First-principles data

| crystal | space group | functional | result |
|---|---|---|---|
| monoclinic SnMgLi₂Se₄ | P2/m | PET-OMAD-S+D3(BJ) (machine-learned potential) | shear modulus (Hill average) 35.12 GPa; Young's modulus (Hill average) 85.05 GPa; Poisson's ratio (Hill average) 0.211; longitudinal speed of sound in a polycrystal 4.336 km/s; transverse speed of sound in a polycrystal 2.625 km/s; elastic Debye temperature 322.3 K |
| tetragonal Zn₄S₃Te | I4̄2m | Stillinger-Weber (force field) | shear modulus (Hill average) 34.66 GPa; Young's modulus (Hill average) 91.50 GPa; elastic constant C11 120.3 GPa; elastic constant C12 66.83 GPa; elastic constant C13 67.15 GPa; elastic constant C33 119.2 GPa |
| hexagonal GaPd₂Zr | P6₃/mmc | MACE-MPA-0 (machine-learned potential) | shear modulus (Hill average) 52.80 GPa; Young's modulus (Hill average) 141.0 GPa; elastic constant C11 219.0 GPa; elastic constant C12 122.1 GPa; elastic constant C13 86.57 GPa; elastic constant C33 256.8 GPa |
| Cs4CuAu2Ag | Pmm2 | MACE-MPA-0 (machine-learned potential) | shear modulus (Hill average) 5.53 GPa; Young's modulus (Hill average) 14.38 GPa; highest zone-centre vibration of the computed cell 155.6 cm⁻¹; energy of mixing from Cs4Au3Ag and Cs4Cu3Ag in the Pmm2 structure -9.757 meV/atom; Poisson's ratio (Hill average) 0.301; longitudinal speed of sound in a polycrystal 1.921 km/s |
| trigonal Co₂TaSb₂ | P3̄m1 | PET-OMat-S (machine-learned potential) | shear modulus (Hill average) 17.71 GPa; Young's modulus (Hill average) 43.93 GPa; elastic constant C11 151.7 GPa; elastic constant C12 40.75 GPa; elastic constant C13 -8.34 GPa; elastic constant C33 21.60 GPa |
| tetragonal PtNb | P4/nmm | PET-OMAD-S (machine-learned potential) | shear modulus (Hill average) 64.50 GPa; Young's modulus (Hill average) 175.9 GPa; elastic constant C11 329.5 GPa; elastic constant C12 116.0 GPa; elastic constant C13 177.4 GPa; elastic constant C33 343.2 GPa |
| cubic InMg₂Sr | F4̄3m | DFT (PBEsol) | shear modulus (Hill average) 18.83 GPa; Young's modulus (Hill average) 47.63 GPa; elastic constant C11 48.58 GPa; elastic constant C12 26.42 GPa; elastic constant C44 26.85 GPa; Drude plasma energy (mean over directions) 4.986 eV |
| tetragonal GaAlAgLiS₄ | I4̄ | PET-OMat-S (machine-learned potential) | shear modulus (Hill average) 23.16 GPa; Young's modulus (Hill average) 60.79 GPa; highest zone-centre vibration of the computed cell 434.0 cm⁻¹; energy of mixing from LiAgAl2S4 and LiAgGa2S4 in the I-42m structure 0.911 meV/atom; Poisson's ratio (Hill average) 0.312; longitudinal speed of sound in a polycrystal 5.015 km/s |
| tetragonal ZnMgSr₂ | P4/mmm | PET-OMat-S (machine-learned potential) | shear modulus (Hill average) 13.68 GPa; Young's modulus (Hill average) 33.99 GPa; elastic constant C11 36.16 GPa; elastic constant C12 13.83 GPa; elastic constant C13 16.54 GPa; elastic constant C33 31.65 GPa |
| orthorhombic GaMgLiO₃ | Imm2 | MACE-MPA-0+D3(BJ) (machine-learned potential) | shear modulus (Hill average) 109.5 GPa; Young's modulus (Hill average) 266.1 GPa; Poisson's ratio (Hill average) 0.215; longitudinal speed of sound in a polycrystal 8.067 km/s; transverse speed of sound in a polycrystal 4.861 km/s; elastic Debye temperature 772.4 K |
| Lu2VAsO8 | I-4m2 | DFT (PBEsol) | shear modulus (Hill average) 59.03 GPa; Young's modulus (Hill average) 156.1 GPa; elastic constant C11 262.3 GPa; elastic constant C12 49.33 GPa; elastic constant C13 96.24 GPa; elastic constant C33 330.2 GPa |
| triclinic Bi₂Cl₂I₃Br | P1 | PET-OMat-S+D3(BJ) (machine-learned potential) | shear modulus (Hill average) 4.85 GPa; Young's modulus (Hill average) 12.47 GPa; Poisson's ratio (Hill average) 0.284 |
| stannite Cu2HgGeTe4 | I-42m | SevenNet-0 (machine-learned potential) | shear modulus (Hill average) 11.59 GPa; Young's modulus (Hill average) 32.30 GPa; elastic constant C11 62.82 GPa; elastic constant C12 47.07 GPa; elastic constant C13 45.57 GPa; elastic constant C33 56.62 GPa |
| orthorhombic Pb₃SnMo₂ | Fmm2 | PET-OMat-S (machine-learned potential) | shear modulus (Hill average) 50.93 GPa; Young's modulus (Hill average) 129.6 GPa; highest zone-centre vibration of the computed cell 190.0 cm⁻¹; energy of mixing from MoSn2 and MoPb2 in the I4/mcm structure 10.41 meV/atom; Poisson's ratio (Hill average) 0.272; longitudinal speed of sound in a polycrystal 3.788 km/s |
| tetragonal In₅PtBa | P4/mmm | MACE-MPA-0 (machine-learned potential) | shear modulus (Hill average) 28.74 GPa; Young's modulus (Hill average) 72.06 GPa; elastic constant C11 93.98 GPa; elastic constant C12 29.25 GPa; elastic constant C13 30.49 GPa; elastic constant C33 72.73 GPa |
| orthorhombic AlGa₃InSb₅ | Imm2 | DFT (PBEsol) | shear modulus (Hill average) 27.64 GPa; Young's modulus (Hill average) 69.93 GPa; Poisson's ratio (Hill average) 0.265; Vickers hardness (empirical estimate) 4.173 GPa; longitudinal speed of sound in a polycrystal 4.024 km/s; transverse speed of sound in a polycrystal 2.275 km/s |